Computed values

Ca8Zr3OsO16 (C2/m, No. 12)
functional: r²SCAN
enthalpy of formation: -3.20 eV/atom

perovskite YVO3 (Pnma, No. 62), (121) face
functional: PET-MAD, on structures that it relaxed and DFT didn't
remark: on (121), O next to V and Y, H to O and Y
activation energy for H2O* dissociation (ML potential energies and geometries): 0.23 eV
E_TS for H2O dissociation (relaxed and evaluated with an ML potential): -0.93 eV

Cu2InTe3 (Cc, No. 9)
functional: r2SCAN+rVV10
net spin moment: 0.00 Bohr magnetons per atom

ordered MgSe0.5S0.5 (P-4m2, No. 115), Ni interstitial
functional: the study of a defect in HSE06 (with r2SCAN's lattice and size correction)
HSE06 donor ionization energy: 0.93 eV
HSE06 ionization energy of the deepest defect level, measured from the nearer band edge: 0.93 eV

Ca2Zn5Si (Amm2)
functional: r²SCAN
volume: 18.5 Å^3/atom

CdIn4As4Se (R3m, No. 160)
functional: the study of doping limits (r2SCAN+rVV10, against HSE06's band edges)
depth of the n-type pinning level below the bottom of the conduction band: -0.60 eV
p-type Fermi-level pinning energy above the valence-band maximum: 0.16 eV

Sc4PtTe (Pnma, No. 62)
functional: r²SCAN
G-modulus: 39 GPa
tensile modulus: 101 GPa

Ba8Ta7TcO16N8 (P4mm, No. 99), (100) face
functional: r²SCAN
surface energy γ: 1.25 J/m^2